Calculated properties

amorphous InGaZnO4 quenched at 3 K/ps, O atom (bonded to 2 In, 1 Ga and 1 Zn at 1.85 to 2.38 Å), quenched sample no. 2, free of defects | r2SCAN with semicore states (remark: such values missed their lab check; a learned potential made the glass; the sign means little, as η is near 1) | quadrupole coupling C_Q of ¹⁷O: 2.73 MHz